Q: What does r²SCAN give for Hf₀.₅Zr₀.₅O₂ (polar orthorhombic, No. 29) doped with Ge and Ti on 6.25% and 6.25% of the cation sites respectively (no applied stress, one SQS realization with cell contents Hf₁₄Zr₁₄Ge₂Ti₂O₆₄) (remark: not checked against measurements)?
A: The lattice constant a is 5.318 angstrom, the cell length b is 5.004 angstrom and the c is 5.057 angstrom.

Task: estimate the r2SCAN-D4//ωB97X-D3(BJ) result for O⁻ formation from gaseous MoO₂(OH) by electron-induced ion-pair dissociation, leaving MoO(OH)⁺ (remark: not checked against measurements).
Answer: thermodynamic energy threshold E_thr at 0 K 13.11 eV

Task: estimate the r²SCAN result for an O vacancy holding one H in amorphous In-Zn oxide (In:Zn = 5:1) (charge +1, H coordinated by 2 In (1.89 Å, 2.12 Å), nearest-neighbour O of H at 2.73 Å) (remark: a learned potential made the glass; this method's wavenumbers just missed their lab check).
Answer: top harmonic frequency among the H vibrations 1258 cm-1 and Bader charge on H -0.47 e

Task: estimate the HSE06 ΔSCF on r2SCAN geometries result for a Ga atom (with a share of the trapped electrons; neighbours O at 1.86, 1.89 and 1.90 Å; nearest metal Ga at 2.51 Å; 1.6 Å from the defect) at an O vacancy (charge 0; the missing O was bonded to 1 In and 2 Ga; nearest metals Ga at 1.5 Å, Ga at 1.6 Å, In at 2.7 Å, Zn at 3.3 Å and In at 3.5 Å) in a-In–Ga–Zn–O with cation ratio In:Ga:Zn = 1:3:2 (remark: not checked against measurements; a learned potential made the glass).
Answer: ΔBE(Ga 2p) relative to the Ga mean in the defect-free film -0.15 eV

Q: What does optB88-vdW//rev-vdW-DF2 give for Al(CH₃)₂Cl on the mixed aluminum/nickel-terminated NiAl (110) surface (remark: the same calculation in rev-vdW-DF2 missed its lab check on binding energies)?
A: The harmonic Gibbs free energy of adsorption at 10 Pa and 200 °C is 0.11 eV, the harmonic Gibbs free energy of adsorption at 10 Pa and 300 °C is 0.38 eV and the harmonic Gibbs free energy of adsorption at 10 Pa and 400 °C is 0.64 eV.

Q: What does PBEsol + spin-orbit coupling + Landauer transport give for the Σ19 (532)[-111] symmetric tilt grain boundary in fcc Ir (remark: the same calculation in r2SCAN missed its lab check)?
A: The specific resistance is 0.648 fΩ m², the electron reflection coefficient R (mean) is 55.3 % and the Landauer conductance per unit area is 0.8525 ×10¹⁵ S/m².

Q: What does transition-state theory on r2SCAN+rVV10 give for the reaction [C5H9O2]* + Hf(NMe2)4 → NMe2* + [C5H9O2]Hf(NMe2)3* (Hf(NMe2)4 = tetrakis(dimethylamido)hafnium) at a full inhibitor layer of pivalic acid (bound by tBuCOOH + OH* → C5H9O2* + H2O; 3.3 per nm²), less one molecule per cell, on amorphous HfO₂ with 6.7×10¹⁴ OH/cm² (1.19 nm² supercell, gas pressure 10 Pa) (remark: not checked against measurements; from a constrained structure, not a true saddle; in the adsorbed product the ligand only bridges to the surface; one patch of a glass that a learned potential made; the product can fall back, so it assumes a further step that takes 1 s; with estimated vibrations)?
A: The log10 of the net rate per site in s⁻¹ at 150 °C, for this reaction in the absence of competing ones is -16.6, the log10 of the net rate per site in s⁻¹ at 250 °C, for this reaction in the absence of competing ones is -17.4 and the log10 of the net rate per site in s⁻¹ at 350 °C, for this reaction in the absence of competing ones is -17.9.

Q: What does GGA-PBEsol give for silicon at the [1-10] tilt Σ3 (111) symmetric coincidence-site-lattice grain boundary in BCC Mo (one segregated atom for every 0.69 nm² of boundary) (remark: only its sign in r2SCAN was checked against measurements)?
A: The Rice-Wang change in work of separation per solute atom, solute left in its as-cleaved position (negative if embrittling) is 0.21 eV.

Q: What does r2SCAN+rVV10 on rev-vdW-DF2 geometries give for an ordered monolayer of the phosphonic acid C18H39O3P (R-PO(OH)2 → RPO3* + H2, R = octadecyl) on clean tungsten (110) surface (remark: this kind of calculation missed its lab check)?
A: The grafting density σ with minimum energy per molecule (σ = 3.54, 4.04 or 4.72) is 4.72 molecules/nm².

Task: estimate the RPBE//rev-vdW-DF2 result for the surface reaction CH₃NH_ads → CH₃N_ads + H_ads on IrAl(110), Al/Ir termination.
Answer: energy barrier for the surface reaction from the adsorbed initial state 0.94 eV

Q: What does HSE give for C_{N}-C_{N} in β-Si₃N₄ (charge -1, spin 1/2, on the N site with 3 Si at a mean 1.73 Å and the N site with 3 Si at a mean 1.73 Å, about C3h symmetry, nucleus: Si with 4 N at 1.73 to 1.74 Å, 4.35 Å from the atom with the most spin, mean of 6 alike) (remark: this charge is never the stable one)?
A: The atomic spin population (Voronoi partitioning) is 0.001 electrons.

Q: What does HSE06 on r2SCAN+rVV10 geometries give for monolayer GaSe-type GaTe on a polar monolayer of α-In2Se3 (1×1 on 1×1 cells, the polar layer strained to fit, the polar layer's dipole away from GaSe-type GaTe, which lies on its sixfold side) (remark: not checked against measurements)?
A: The energy of the top of the valence band measured from the vacuum level on the upper side, at 0.23 of the distance from Γ to K is -5.607 eV, the proportion of the valence-band-edge state localised in layer 1 from the bottom is 11 %, the proportion of the valence-band-edge state localised in layer 2 from the bottom is 89 %, the conduction band minimum at Γ relative to the top vacuum level is -5.130 eV, the layer 1 contribution to the CBM (layers counted from the bottom) is 82 % and the layer 2 contribution to the CBM (layers counted from the bottom) is 18 %.

Task: estimate the GGA-PBEsol result for Pca2₁ ZrO₂ with 3.12% Ba on cation sites, compensated by vacancies on 1.56% of O sites ((001) growth plane, +1% biaxial strain, disorder represented by a single quasi-random Zr₃₁BaO₆₃ supercell) (remark: not checked against measurements).
Answer: ⟨ε^S⟩, static relative permittivity 28.0, κ along the surface normal of the film (static, fixed strain) 29.5, average ion-clamped dielectric constant ε_∞ 5.48, static dielectric constant along the long a axis at fixed strain 24.1, constant-strain static dielectric constant, b-axis component 30.4 and static dielectric constant along the polar c axis at fixed strain 29.5

Task: estimate the HSE06 on HSE06+D3(BJ) geometries result for an S atom (bonded to 3 Mo at 2.38 to 2.41 Å and 1 Hf at 2.92 Å; 1.5 Å into the monolayer MoS2 from the interface) in a stack of amorphous HfO2 on monolayer MoS2 (remark: one small model of the interface).
Answer: ground-state intrinsic atomic orbital charge q_IAO of S -0.22 e

Task: estimate the ωB97M-V/SMD//B3LYP-D4 with no outer waters result for the aqueous species VOCl₂(OH)(H₂O)⁻ (distorted trigonal bipyramidal, doublet).
Answer: ε_HOMO -9.272 eV, lowest virtual orbital energy ε_L (possibly a diffuse state) 0.670 eV, solvation energy from a continuum solvent model -263.7 kJ/mol and total dipole moment (COM origin) 7.72 D

Q: What does r2SCAN on r2SCAN+rVV10 geometries give for a surface Ti atom (bonded to 5 N, and to 2 C of the adsorbate; 0.3 Å above the adsorbate-free surface's top heavy atom) beside intact adsorbed tricarbonyl(2,3-dimethylbutadiene)ruthenium on bare TiN(100) (coverage 0.86 per nm²)?
A: The Bader atomic charge q(Ti) in the electronic ground state is 1.82 e and the Bader charge on core-ionised Ti, counting the hole's positive charge is 1.45 e.

Task: estimate the r²SCAN result for an O atom (bonded to 2 In and 1 Zn; 3.51 Å from the defect) at an O vacancy holding one H (charge +1; as H on metal; the missing O was bonded to 1 In, 1 Ga and 1 Zn; nearest metals Ga at 1.5 Å, Zn at 2.4 Å, In at 3.3 Å, Zn at 3.4 Å and Zn at 3.4 Å) in amorphous InGaZnO₄ with a low mass density of 5.24 g cm⁻³ (remark: not checked against measurements; a learned potential made the glass; without the cell's charged background, about 0.2 eV higher per unit of positive charge; with the core hole its sign may differ).
Answer: initial-state O 1s core-level binding energy shift relative to the O average in the defect-free film -0.83 eV and initial-state chemical shift of the O 1s XPS binding energy from the same atom's defect-free value 0.02 eV

Task: estimate the HSE06 on r2SCAN geometries result for an O atom (bonded to 4 In; 3.37 Å from the defect) at an O vacancy holding one H (charge +1; as H on metal; the missing O was bonded to 3 In; nearest metals In at 1.9 Å, In at 2.0 Å, In at 2.9 Å, In at 3.6 Å and In at 3.7 Å) in In₂O₃ (amorphous) (remark: such values missed their lab check; a learned potential made the glass).
Answer: ¹⁷O NMR quadrupolar coupling parameter C_Q -3.44 MHz

Task: estimate the CCSD(T)//ωB97X-D3(BJ) result for the gas-phase dissociation GaH2F → GaHF + H (remark: not checked against measurements).
Answer: 0 K bond dissociation energy 3.38 eV

Q: What does HSE give for La₃Pt₂ (R-3) (r2SCAN-optimized geometry)?
A: The ballistic conductance per unit area across the (0001) plane is 0.269 ×10¹⁵ S/m², the ballistic conductance per unit area across the (10-10) plane is 0.254 ×10¹⁵ S/m², the ballistic conductance per unit area across the (11-20) plane is 0.257 ×10¹⁵ S/m² and the ballistic conductance per unit area across the (10-11) plane is 0.257 ×10¹⁵ S/m².

Task: estimate the transition-state theory on rev-vdW-DF2//r2SCAN+rVV10 result for the reaction HfCp(NMe2)3 → C11H22HfN3* + H* (by C-H scission; HfCp(NMe2)3 = (cyclopentadienyl)tris(dimethylamido)hafnium) at a full inhibitor layer of 3-hexyne (bound by hexyne → C6H9* + ½ H2; 2.7 per nm²) on pristine Cu(111) (1.48 nm² supercell, gas pressure 10 Pa) (remark: not checked against measurements; a product has no bond to the surface, and might desorb; an unconfirmed saddle; the inhibitors move aside, over an unknown barrier; with estimated vibrations).
Answer: log10 of the backward rate constant (s⁻¹) at 250 °C 10.4

Task: estimate the scalar-relativistic r2SCAN result for an isolated pair of neutral Se and Cd atoms (lowest electronic state found, positive if the Cd end is positive).
Answer: net electric dipole at a pair distance of 0.7 Å 0.93 D, net electric dipole at a pair distance of 0.8 Å -1.01 D, net electric dipole at a pair distance of 0.9 Å -0.95 D, net electric dipole at a pair distance of 1 Å -0.20 D, net electric dipole at a pair distance of 1.1 Å 0.48 D and net electric dipole at a pair distance of 1.2 Å 1.08 D

Q: What does binary-encounter-Bethe (BEB) theory on Hartree-Fock orbitals with an ωB97M-V threshold give for gaseous SiEt(OMe) (name: ethyl(methoxo)silicon) (remark: not checked against measurements)?
A: The total EI cross section (10 eV) is 0.508 Å², the total EI cross section (12 eV) is 1.03 Å², the total EI cross section (15 eV) is 2.24 Å², the total EI cross section (20 eV) is 5.05 Å², the total EI cross section (30 eV) is 9.22 Å² and the total EI cross section (50 eV) is 12.6 Å².

Task: estimate the DD-RSH-CAM result for Na on Ti's site in anatase TiO2 (I41/amd) (remark: this charge state isn't settled).
Answer: nearest-neighbour Na–O distance, charge state -3 2.12 angstrom and off-center displacement of Na (charge state -3) 0.00 angstrom